Calculated properties

3C-SiC (F-43m) with Zn on 6.25% of the C sites (3.0×10²¹ cm⁻³), periodic array of neutral dopants, at the undoped r2SCAN lattice, no spin-orbit coupling
functional: LAK on r2SCAN geometries
remark: not checked against measurements; the valence band edge is ill-defined
computed mean energy of the majority-spin Zn p level in the gap relative to the VBM: 1.18 eV
computed majority-spin Zn p gap-level bottom above the VBM: 0.80 eV
computed maximum energy of the majority-spin Zn p-derived gap states above the VBM: 1.58 eV
electron occupancy of the spin-up (majority) Zn p level in the gap: 100 %
localisation on Zn of the majority-spin Zn p defect level in the gap: 29 %